First-principles data

AgSnTe3 (R3m); r2SCAN+rVV10; mass per unit volume 7.24 g/cm³; atomization energy per atom 2.92 eV per atom; N(EF) 0.585 per eV per atom
tungsten rhenium carbide WRe2C2 (P6_3/mmc), (10-12)-oriented surface; r2SCAN meta-GGA; surface energy γ 3.8 J m⁻²